Task: estimate the DFT (r2SCAN) result for Sc4SiCBi (Cmcm).
Answer: reflectance (450 nm) 42 %, reflectance (550 nm) 45 %, reflectance (633 nm) 44 % and reflectance (650 nm) 43 %

Task: estimate the DFT (r2SCAN) result for tetragonal ScRuSn<sub>4</sub> (#140).
Answer: reflectance (450 nm) 53 %, reflectance (550 nm) 54 %, reflectance (633 nm) 55 % and reflectance (650 nm) 55 %

Task: estimate the DFT (r2SCAN) result for Mg2AgAu4Zn (P4/mmm).
Answer: reflectance (450 nm) 81 %, reflectance (550 nm) 81 %, reflectance (633 nm) 78 % and reflectance (650 nm) 79 %

Task: estimate the DFT (r2SCAN) result for tetragonal Ag<sub>2</sub>Zn<sub>5</sub>Ga (#107).
Answer: reflectance (450 nm) 80 %, reflectance (550 nm) 79 %, reflectance (633 nm) 82 % and reflectance (650 nm) 82 %

Task: estimate the DFT (r2SCAN) result for monoclinic Mg<sub>5</sub>Ir (#12).
Answer: reflectance (450 nm) 63 %, reflectance (550 nm) 62 %, reflectance (633 nm) 65 % and reflectance (650 nm) 65 %

Task: estimate the DFT (r2SCAN) result for tetragonal Sc<sub>2</sub>BiO (#129).
Answer: reflectance (450 nm) 41 %, reflectance (550 nm) 38 %, reflectance (633 nm) 36 % and reflectance (650 nm) 36 %

Task: estimate the DFT (r2SCAN) result for Y2Pd2Ge3 (Cmcm).
Answer: reflectance (450 nm) 47 %, reflectance (550 nm) 47 %, reflectance (633 nm) 46 % and reflectance (650 nm) 46 %

Task: estimate the DFT (r2SCAN) result for tetragonal MgPdAg<sub>2</sub> (#123).
Answer: reflectance (450 nm) 48 %, reflectance (550 nm) 66 %, reflectance (633 nm) 78 % and reflectance (650 nm) 79 %

Q: What does DFT (r2SCAN) give for Zr2Pd9Sb (P4/mmm)?
A: The reflectance (450 nm) is 63 %, the reflectance (550 nm) is 62 %, the reflectance (633 nm) is 56 % and the reflectance (650 nm) is 56 %.

Q: What does DFT (r2SCAN) give for trigonal ZrFe<sub>2</sub>P<sub>2</sub> (#164)?
A: The reflectance (450 nm) is 44 %, the reflectance (550 nm) is 44 %, the reflectance (633 nm) is 47 % and the reflectance (650 nm) is 48 %.

Task: estimate the DFT (r2SCAN) result for cubic RbTe<sub>2</sub>O<sub>6</sub> (#227).
Answer: reflectance (450 nm) 3 %, reflectance (550 nm) 1 %, reflectance (633 nm) 35 % and reflectance (650 nm) 41 %

Task: estimate the DFT (r2SCAN) result for D019 Co<sub>3</sub>Pt.
Answer: reflectance (450 nm) 69 %, reflectance (550 nm) 71 %, reflectance (633 nm) 70 % and reflectance (650 nm) 70 %